At the r2SCAN+rVV10 level, the added Zr atom (originally bonded to 6 F) carrying 3 CH3COO (the surface has 3 F fewer) on β-ZrF4(100) with one extra ZrF4 unit (1.54 nm² cell) (remark: crowded by its periodic images) shows a QTAIM charge of the Zr atom of 2.85 e, a total Bader charge of the ligands of -1.87 e, a Δz of the Zr atom (positive outward) of 0.19 Å, a length of the shortest bond between Zr and a surface atom of 2.09 Å and a number of surface atoms still bonded to the Zr atom of 3. At the r2SCAN+rVV10 level, a top Zr atom (originally bonded to 6 F; already out on the surface, 6.4 Å from its lattice site) carrying 2 H (the surface has 2 F fewer) on F-covered monoclinic ZrO2(-111), 18.0 F atoms/nm² (in a rebuilt form of the surface, 1.33 nm² cell) (remark: includes a rearrangement of the surface; the surface has many rebuilt forms, and lower ones may exist; the surface is metastable, as it has a lower form) shows a QTAIM charge of the Zr atom of 2.69 e, a total Bader charge of the ligands of -1.12 e, a Δz of the Zr atom (positive outward) of -2.78 Å, a length of the shortest bond between Zr and a surface atom of 2.03 Å and a number of surface atoms still bonded to the Zr atom of 5.